H-containing O vacancy near the interface of Al2O3 on an In-terminated InAs(001) surface, 0.4 Å into the amorphous Al2O3 from interface 1, the upper cation-terminated (001) face of InAs against Al2O3 | HSE06 (remark: one site in one model; one charge is only metastable; includes a wider rearrangement of the stack; this method missed its lab check) | thermodynamic charge transition level ε(+1/0) referenced to the InAs valence band maximum: 1.42 eV | thermodynamic charge transition level ε(+1/-1) referenced to the InAs valence band maximum: 1.23 eV